Task: estimate the r²SCAN-D4//ωB97X-D3(BJ) result for the gas-phase dissociative ionization e⁻ + WCl2(NH2) → WCl(NH2) + Cl⁺ + 2 e⁻ (remark: not checked against measurements; a ground state's spin is unsure).
Answer: thermodynamic threshold (T = 0 K) 17.70 eV